DFT results

ordered WVS₃.₅Se₀.₅ (space group No. 156), neutral vanadium monovacancy (v_V) (next to 6 S), 36-atom simulation cell by HISS => largest atomic spin magnetic moment 1.202 μ_B
HgI2 (space group I41/amd), sheet, 1 layer by HISS => electron band mass 0.42 m_e
Cs2NbClI5 (space group I4mm), Te substituting for Cl, 1 in 4 by WC => density of states within about 0.4 eV of the Fermi energy 0.687 states/eV per atom
ordered Al₀.₂₅In₀.₅Ga₀.₂₅As (space group No. 111) by DFT-PBEsol => cell volume per atom 25 Å³/atom